{"formula": "alpha-aluminum(III) oxide", "case": "Ge_Al-V_Al pair, charge -1, spin 1/2, about C1 symmetry, nucleus: Al with 6 O at 1.91 to 1.93 Å, part of the defect, 3.75 Å from the atom with the most spin", "xc": "DFT-HSE06", "quadrupole coupling eQVzz/h of ²⁷Al [MHz]": 3.70, "field-gradient asymmetry η": 0.13, "net spin on the atom (in its Voronoi cell) [electrons]": 0.000}
{"formula": "gas-phase dissociative electron attachment e⁻ + PGMEA → CH3OCH2C(CH3)OC(O)CH3⁻ (as loosely held pieces) + H", "case": "parent molecule: 1-methoxy-2-propyl acetate", "xc": "r2SCAN-D4//ωB97X-D3(BJ)", "remark": "not checked against measurements", "thermochemical threshold energy at 0 K [eV]": 2.72}
{"formula": "a free-standing (101) film of 8 cation layers cut from polar orthorhombic (Pca21) HfO2", "case": "polar axis c, with 1 × (O replaced by NH) on each face per 36 Å² cell", "xc": "r2SCAN+rVV10", "remark": "not checked against measurements; it may have no barrier to the lower form; only metastable", "spacing between cation layers 1 and 2 (counted from the polarization's positive face) [Å]": 1.369, "spacing between cation layers 2 and 3 (counted from the polarization's positive face) [Å]": 2.012, "spacing between cation layers 3 and 4 (counted from the polarization's positive face) [Å]": 1.767, "spacing between cation layers 4 and 5 (counted from the polarization's positive face) [Å]": 1.844, "spacing between cation layers 5 and 6 (counted from the polarization's positive face) [Å]": 1.850, "spacing between cation layers 6 and 7 (counted from the polarization's positive face) [Å]": 1.919}
{"formula": "amorphous InGaZnO₄ cooled from the melt at 270 K/ps", "case": "Ga atom (bonded to 4 O; 3.52 Å from the defect) at an O vacancy holding one H (charge -1; as H on metal; the missing O was bonded to 1 In, 1 Ga and 2 Zn; nearest metals Zn at 1.7 Å, Zn at 1.8 Å, Ga at 1.8 Å, In at 2.6 Å and Zn at 3.3 Å)", "xc": "DFT-r2SCAN", "remark": "such values missed their lab check; a learned potential made the glass; it may ionize in a larger cell; metals trap two of the electrons, and in HSE06 such forms are almost never as stable as charge +1", "quadrupole coupling C_Q of ⁷¹Ga [MHz]": 13.6, "field-gradient asymmetry η": 0.57}
{"formula": "epsilon-Au₃In", "case": "with the a axis shorter than b", "xc": "DFT-PBEsol", "remark": "not checked against measurements", "ballistic conductance per area (across the (111) plane) [×10¹⁵ S/m²]": 0.809, "ballistic conductance per area (mean over all planes) [×10¹⁵ S/m²]": 0.801}
{"formula": "surface reaction SiCl₃N(CH₃)₂_ads → SiCl₂N(CH₃)₂_ads + Cl_ads on CoSi₂(110), Co/Si termination", "xc": "harmonic transition-state theory on optB88-vdW//rev-vdW-DF2", "remark": "the same calculation in rev-vdW-DF2 missed its lab check on barriers", "log10 of the forward rate constant in s⁻¹ (200 °C)": 6.0, "log10 of the forward rate constant in s⁻¹ (300 °C)": 6.9, "log10 of the forward rate constant in s⁻¹ (400 °C)": 7.5, "log10 of the backward rate constant in s⁻¹ (300 °C, per site at unit coverages)": 0.8, "log10 of the reaction probability per collision from the gas (300 °C)": -3.5}
{"formula": "rutile TiO₂–SiO₂ with (101) superlattice ordering", "case": "1 and 1 cation planes in turn, stress-free, space group P21, the ideal rutile cell's axes", "xc": "DFT-PBEsol", "remark": "not checked against measurements; the cell is polar, so this may be a frozen ferroelectric's response; undoped rutile TiO2 comes out much too soft", "ionic polarization from formal charges [μC/cm²]": 16.3}
{"formula": "Zn-Hf co-doped wurtzite AlN with 25% Zn and 25% Hf on the cation sites", "case": "stress-free, one quasi-random Al24Zn12Hf12N48 cell", "xc": "r2SCAN+rVV10", "mean Born effective charge of N (perpendicular to c) [e]": -2.73, "mean Born effective charge of N (along c) [e]": -2.96}
{"formula": "quartz (silicon(IV) oxide)", "sg": "P3₂21", "case": "Hf_Si-V_O pair, charge 0, atom: Hf with 3 O at 1.90 to 1.92 Å, part of the defect", "xc": "HSE06 ΔSCF on r2SCAN geometries", "remark": "such values missed their lab check, which had only other elements; the frozen core may make Hf's shifts 10 to 20% too large", "core-level Hf 4f binding-energy shift (relative to Hf on Si's site at charge 0) [eV]": 0.04}
{"formula": "m-ZrO₂(1̄11) hydroxylated with 4.5 bridging OH nm⁻²", "case": "dicarbonyl(cyclopentadienyl)(ethyl)ruthenium adsorbed, 1.33 nm² cell", "xc": "r2SCAN+rVV10", "shortest distance from the molecule's O to the surface's Zr [Å]": 2.63, "shortest distance from the molecule's O to the surface's H [Å]": 1.93, "net Bader charge of the adsorbed molecule [e]": -0.01}
{"formula": "the reaction CNC(CH3)NCHO* + O* → CNC(CH3)NCO* + OH* on Ir(111)", "xc": "RPBE//rev-vdW-DF2", "remark": "not checked against measurements", "reaction energy (each species adsorbed separately) [eV]": -0.07}
{"formula": "theta-tantalum(III) nitride", "case": "r2SCAN structure", "xc": "LAK", "remark": "its Fermi surface is small, so slight doping could change this greatly", "product ρλ of resistivity and mean free path (constant mean free path, along a) [×10⁻¹⁶ Ω m²]": 241, "product ρλ of resistivity and mean free path (constant mean free path, along c) [×10⁻¹⁶ Ω m²]": 515, "product ρλ of resistivity and mean free path (constant mean free path, from the conductivity's mean over directions) [×10⁻¹⁶ Ω m²]": 293}
{"formula": "reaction Mo(CH2CHCH2)Cp(CO)2* + O* → Mo(CH2CHCH2)Cp(CO)* + CO2* on Mo(321)", "xc": "optB88-vdW//rev-vdW-DF2", "remark": "the same calculation in rev-vdW-DF2 missed its lab check; the barrier may be far too high, as the path may not begin at the reactant's lowest pose; only an estimate, as no saddle converged", "activation barrier from the separately adsorbed reactants [eV]": 3.46}
{"formula": "cubic carbon", "sg": "Fd3̄m", "case": "Bᵢ defect, neutral, 1 unpaired electron, 1e20 defects/cm³", "xc": "r2SCAN + T-matrix and Boltzmann transport", "remark": "this method missed its lab check; leaves out scattering by the defect's spin or reorientation", "mean phonon-defect scattering rate from the force-constant change alone (4 THz) [ns⁻¹]": 0.60, "mean phonon-defect scattering rate from the force-constant change alone (6 THz) [ns⁻¹]": 4.0, "mean phonon-defect scattering rate from the force-constant change alone (8 THz) [ns⁻¹]": 22, "mean phonon-defect scattering rate from the force-constant change alone (12 THz) [ns⁻¹]": 170, "mean phonon-defect scattering rate from the force-constant change alone (16 THz) [ns⁻¹]": 170, "mean phonon-defect scattering rate from the force-constant change alone (24 THz) [ns⁻¹]": 130}
{"formula": "amorphous indium-zinc oxide (1:3 In:Zn)", "case": "O atom (bonded to 2 In and 2 Zn; 2.60 Å from the defect) at interstitial H (charge -1; as H on metal; nearest metals In at 2.0 Å, In at 2.1 Å, Zn at 2.4 Å, Zn at 2.6 Å and Zn at 2.7 Å)", "xc": "DFT-r2SCAN", "remark": "not checked against measurements; a learned potential made the glass; usually not the lowest form at this charge; without the cell's charged background, about 0.2 eV higher per unit of positive charge; with the core hole its sign may differ", "initial-state O 1s binding-energy shift (relative to its element's mean in the defect-free film) [eV]": 0.38, "initial-state O 1s binding-energy shift (relative to the same atom without the defect) [eV]": -0.07}
{"formula": "F on O's site in amorphous Ga-Zn oxide (Ga:Zn = 1:1)", "case": "at an O site originally bonded to Ga at 1.84 Å, Ga at 1.86 Å, Zn at 1.94 Å", "xc": "DFT-r2SCAN", "remark": "a learned potential made the glass; not checked against measurements; one site in one model", "transition level below conduction band (+1/-1) [eV]": -0.59}
{"formula": "the reactant complex of the gas-phase oxidative addition IrCl(CO)2 + SiH2Cl2 → Ir(SiH2Cl)Cl2(CO)2", "case": "singlet", "xc": "PBE0-D3(BJ)//ωB97X-D3(BJ)", "remark": "not checked against measurements", "enthalpy at 298 K relative to the separated reactants [kJ/mol]": -68.0}
{"formula": "glassy GeS₂", "case": "one Ar atom, at one cell's bottleneck, in a ring of 9 Ge and 9 S atoms, centred 2.43 Å from the nearest atom of the undisturbed glass, closest contact Ar to S 3.12 Å", "xc": "r2SCAN on r2SCAN+rVV10 geometries", "remark": "not checked against measurements; a learned potential made the glass; the top is approximate, as no saddle converged", "barrier to permeation (highest point of the easiest path through the glass, relative to the free gas) [eV]": 0.54, "barrier to diffusion (highest point of the easiest path through the glass, relative to the lowest site) [eV]": 0.63}
{"formula": "SrHfO₃ with the perovskite structure", "case": "(001) film at +3% biaxial strain, space group Pnma", "xc": "DFT (LDA)", "remark": "not checked against measurements", "strain energy relative to the stress-free cell [meV per formula unit]": 125.2, "mean in-plane stress (positive if tensile) [GPa]": 10.1}
{"formula": "h-BN monolayer, free-standing, with a 21.8° tilt grain boundary of 5- and 7-membered rings with like-atom B-B bonds, and one Pt atom", "case": "at the transition state for passing through", "xc": "r2SCAN+rVV10", "deformation energy of the sheet [eV]": 8.62}
{"formula": "3R-Nb₂CS₂", "case": "r2SCAN structure", "xc": "HSE06 + Boltzmann transport with a constant mean free path", "remark": "the same calculation in r2SCAN missed its lab check; without dispersion, so weakly bound layers or chains may lie too far apart; the mean Hall coefficient's sign depends on the scattering that is assumed; so anisotropic that a polycrystal's value can lie far from the mean", "ordinary weak-field Hall coefficient at 295 K (negative if electron-like) (field along a) [×10⁻¹⁰ m³/C]": 2.41, "ordinary weak-field Hall coefficient at 295 K (negative if electron-like) (field along c) [×10⁻¹⁰ m³/C]": -5.53, "ordinary weak-field Hall coefficient at 295 K (negative if electron-like) (averaged over directions) [×10⁻¹⁰ m³/C]": -0.236}
{"formula": "Ta impurity at the (213̄1) twin boundary of hcp Ru", "case": "one solute atom per 0.93 nm²", "xc": "RPBE", "remark": "only its sign in r2SCAN was checked against measurements", "Rice-Wang change in the work of separation per solute atom (negative if embrittling) (solute at its most stable site on either fracture surface) [eV]": 0.02}
{"formula": "tetragonal P1 V3", "sg": "P4₂/n", "xc": "r2SCAN+rVV10//rev-vdW-DF2", "remark": "not checked against measurements", "harmonic enthalpy of formation at 298 K (from solid V and black phosphorus) [eV/atom]": -0.746}
{"formula": "the sublimation 1/2 Sn2F4(s) → SnF2(g)", "case": "molecules joined by long bonds, space group C2/c, 4 formula units per primitive cell", "xc": "rev-vdW-DF2", "remark": "this method missed its lab check on differences between like compounds; probably too high, as the crystal has no thermal expansion or disorder", "sublimation entropy at 298 K and 1 bar [J/(mol K)]": 176}
{"formula": "(110)-oriented silicon in which every top surface atom carries one F atom", "case": "etch step (*Si)SiF3 → *SiF + SiF2(g) (SiF2 leaving; once the site has reacted with 2 F2), 1.25 nm² cell", "xc": "HSE06-D3(BJ)//r2SCAN+rVV10", "remark": "not checked against measurements; may include the relief of strain in an etched pit", "reaction energy (to the adsorbed products, before desorption) [eV]": 0.93}
{"formula": "cubic elemental rhodium", "sg": "Fm3̄m", "case": "free-standing (111) nanofilm (thickness 1.76 nm), 8 atomic layers, with 8 H atoms/nm² adsorbed in an ordered layer on the top face", "xc": "DFT-r2SCAN", "remark": "magnetic here, unlike the bulk, perhaps spuriously; functionals differ widely on its moments", "largest atomic magnetic moment [μB]": 0.35, "lowest atomic magnetic moment (negative if opposed to the largest) [μB]": -0.23, "net sum of the atomic magnetic moments (per 17-atom cell) [μB]": 0.33}
{"formula": "MoSe₂ multilayer with 3 layers ordered AbA, BaB, AbA from bottom to top", "case": "sites lettered from the bottom, anions in capitals", "xc": "r2SCAN+rVV10", "lattice constant (fixed at the lone layer's) [Å]": 3.302}
{"formula": "amorphous In-Ga-Zn oxide (In:Ga:Zn = 2:1:1)", "case": "In atom (bonded to 5 O at 2.05 to 2.20 Å), defect-free, quenched sample 1", "xc": "r2SCAN with semicore states", "remark": "such values missed their lab check, which had only other elements; a learned potential made the glass", "quadrupole coupling C_Q of ¹¹⁵In [MHz]": 251}
{"formula": "ZB gallium monoarsenide", "case": "Se_As defect, charge +1, no free-carrier scattering, 1e20 defects/cm³", "xc": "HSE06 (partly with r2SCAN force constants) + T-matrix and Boltzmann transport", "remark": "the same calculation in r2SCAN missed its lab check on dopants that give free carriers", "mean phonon-defect scattering rate from the mass change alone (0.5 THz) [ns⁻¹]": 3.5e-05, "mean phonon-defect scattering rate from the mass change alone (1 THz) [ns⁻¹]": 0.00066, "mean phonon-defect scattering rate from the mass change alone (1.5 THz) [ns⁻¹]": 0.0048, "mean phonon-defect scattering rate from the mass change alone (2 THz) [ns⁻¹]": 0.035, "mean phonon-defect scattering rate from the mass change alone (3 THz) [ns⁻¹]": 0.067, "mean phonon-defect scattering rate from the mass change alone (4 THz) [ns⁻¹]": 0.022}
{"formula": "gaseous Ta(iPr)Cl4", "case": "name: tetrachloro(isopropyl)tantalum", "xc": "ωB97M-V//ωB97X-D3(BJ)", "Ta 5d share of the extra electron's orbital in the relaxed anion [%]": 73, "Cl 3p share of the extra electron's orbital in the relaxed anion [%]": 19, "share of the extra electron's orbital in the relaxed anion that lies outside the free atoms' occupied shells [%]": 6, "root-mean-square radius of the extra electron's orbital in the relaxed anion [Å]": 1.7}
{"formula": "anatase-type TiO₂ doped with 1 Ti-site Y and 1 O-site F per 16 formula units", "case": "lowest arrangement found, stress-free, space group Pm", "xc": "r2SCAN+rVV10", "remark": "not checked against measurements", "share of O in the valence band edge": 0.96, "share of Ti in the conduction band edge": 0.97}
{"formula": "HfO₂/SiO₂/Si(001)", "case": "O atom (bonded to 2 Si at 1.65 to 1.66 Å with an angle of 139°; 2.6 Å from the defect's centre; 2.9 Å into the amorphous SiO2 from the Si/SiO2 interface at the channel's upper face) at an O vacancy (charge 0; 2.2 Å into the amorphous SiO2 from the Si/SiO2 interface at the channel's upper face) in a stack", "xc": "PBEsol ΔSCF on HSE06 geometries", "remark": "atoms' shifts narrowly missed their lab check; one small model of the interface", "core-level O 1s binding-energy shift (relative to the same atom without the defect) [eV]": -0.38, "initial-state part of the O 1s shift (relative to the same atom without the defect) [eV]": -0.08, "final-state (screening) part of the O 1s shift (relative to the same atom without the defect) [eV]": -0.30}